First-principles data

Within PBEsol on HSE06 geometries, the hydrogen-phosphorus pair (H_{i}–P_{Si}) in zinc-blende silicon carbide (3C polytype, charge +1, spin 1/2, about C3v symmetry, nucleus: C with 1 H at 1.09 Å and 3 Si at 1.86 Å, 2.82 Å from the atom with the most spin) (remark: this charge is never the stable one) is found to have an A_iso(¹³C) of 37.7 MHz, a ¹³C anisotropic hyperfine parameter b (A∥ = a + 2b) of 4.25 MHz and a N↑ − N↓ in the atom's Voronoi cell of 0.034 electrons. An H atom (of a hydroxyl; nearest O at 0.969 and 2.04 Å; its O has Ga at 1.87 Å (which has 4 O), Ga at 2.29 Å (5 O)) at interstitial H (charge -1; as a hydroxyl; nearest metals Ga at 2.4 Å, Ga at 2.6 Å, Ga at 2.7 Å, Ga at 2.7 Å and Ga at 2.8 Å) in a-InGaO (In:Ga = 1:5) was studied in HSE06 on r²SCAN geometries (remark: such values missed their lab check, which had only other elements; a learned potential made the glass; metals trap two of the electrons, and in HSE06 such forms are almost never as stable as charge +1), where its ²H C_Q equals 0.287 MHz and its EFG tensor asymmetry equals 0.06. an adsorbed Mn_3 cluster on the clean (001) surface of C54-type TiSi2 (lowest-energy geometry found, no chemical reaction with the support) was studied in r²SCAN+rVV10 (remark: this method missed its lab check; rests on an intact structure that is metastable against reacting with the surface; the thin slab distorts; the surface is metastable, as it has a lower form), where its binding energy per atom relative to isolated adatoms (positive = bound) equals 0.50 eV, its detachment energy of one atom to an isolated adatom equals 0.77 eV and its Eb = (E_slab + n E_atom − E_cluster/slab)/n equals 2.99 eV. the gas-phase ligand exchange MoO2F2 + SiCl4 → MoO2ClF + SiCl3F was studied in transition-state theory with Eckart tunneling on ωB97M-V//ωB97X-D3(BJ) (remark: not checked against measurements), where its log10 per-collision reaction probability (HPL, 100 °C) equals -14.2, its log10 per-collision reaction probability (HPL, 200 °C) equals -12.3, its log10 per-collision reaction probability (HPL, 300 °C) equals -11.1 and its log10 per-collision reaction probability (HPL, 400 °C) equals -10.2. Within DD-PBE0 on HSE06 geometries, the titanium-phosphorus pair (TiHf–PSi) in hafnium silicate (space group I4_1/amd) (charge 0, spin 1/2, about C2v symmetry, nucleus: Si with 4 O at 1.63 Å, 3.5 Å from the atom with the most spin, mean of 2 alike) is found to have a N↑ − N↓ in the atom's Voronoi cell of 0.001 electrons. The scandium-oxygen pair (ScAl–ON) in wurtzite aluminum nitride (space group P6_3mc) (most stable configuration of each charge state) was studied in DD-r²SCAN (remark: not checked against measurements), where its charge-state transition level (-1/0) referenced to the VBM equals 5.88 eV, its ∂(ε(0/-1) − E_VBM)/∂P equals 31 meV/GPa and its pressure coefficient of EC − ε(0/-1) equals 13 meV/GPa. The band of the rock of CH3 bonded to Mo and Si (the 2nd highest in wavenumber of 3 such; 2 modes per cell) at the reacting site after the step SiMe3(NMe2) → SiMe3* + NMe2* on bare (110)-oriented Mo (simulation cell of 1.1 nm²) was studied in rev-vdW-DF2 (remark: such values missed their lab check in r2SCAN+rVV10; the product may have lower forms), where its harmonic band position averaged over modes with intensities as weights equals 737 cm^-1. pentamolybdenum trisilicide (space group I4/mcm) (W5Si3-type, uniaxial tension along [110], other stress components relaxed) was studied in DFT-r2SCAN (remark: not checked against measurements; approximate; only a few wavevectors were tested), where its critical true stress σc (elastic instability occurs first) equals 25.5 GPa and its engineering strain at which the crystal first becomes unstable in tension equals 11.4 %. Within harmonic transition-state theory on r²SCAN+rVV10//rev-vdW-DF2, CNH(a) → CN(a) + H(a) on NiSi(111)-Ni/Si (remark: the same calculation in rev-vdW-DF2 missed its lab check on barriers) is found to have a log10 of the backward rate constant in site⁻¹ s⁻¹ at 300 °C and unit coverages of 0.4. Within r²SCAN ΔSCF on r²SCAN+rVV10 geometries, a Si atom (in a molecule with no bond to the surface; bonded to 3 O and C) of intact adsorbed (3-aminopropyl)triethoxysilane on hydroxyl-terminated α-Al2O3(0001) at a bridging OH coverage of 15.3 nm⁻² (areal coverage of 0.73 per square nanometer) (remark: not checked against measurements) is found to have a core-level Si 2p3/2 binding-energy shift (relative to Si bonded to 3 O and C in gaseous APTES) of -0.16 eV, an initial-state part of the Si 2p3/2 shift (relative to Si bonded to 3 O and C in gaseous APTES) of 0.57 eV and a final-state (screening) part of the Si 2p3/2 shift (relative to Si bonded to 3 O and C in gaseous APTES) of -0.73 eV. Within r²SCAN+rVV10, the reaction NH2(surface) + HF(g) → F(surface) + NH3(g) on NH2-functionalized reconstructed α-cristobalite SiO2(101) after replacing 1.2 NH2 per square nanometre with F (cell area 1.63 nm²) (remark: not checked against measurements; the surface is metastable, as it has a lower form) is found to have an integral reaction energy at this coverage, averaged from zero coverage of -0.84 eV and an average ΔE of reaction over the coverage range from 0.6 per nm² to the present coverage of -0.87 eV. the aqueous conversion of [Co(HSO4)(H2O)5]²⁺ (octahedral, singlet, ligand bound by 1 sulfuryl O, protonated at sulfuryl O) to [Co(HSO4)(H2O)5]²⁺ (octahedral, quintet, ligand bound by 1 sulfuryl O, protonated at sulfuryl O) (ligand, in any protonation state: sulfate) was studied in r²SCAN-D4/SMD//B3LYP-D4 with no outer waters (remark: not checked against measurements), where its standard free energy change ΔG° at 25 °C equals 35.0 kJ/mol.